{"compound": "cubic Ba3GeS5", "space_group": "P-43m", "method": "WC", "remark": "doubtful: it includes the strain energy of another functional's geometry", "formation energy [eV/atom]": -1.56}
{"compound": "rhombohedral BaSrPtZn", "space_group": "R3m", "method": "PBEsol", "formation energy [eV/atom]": -0.55}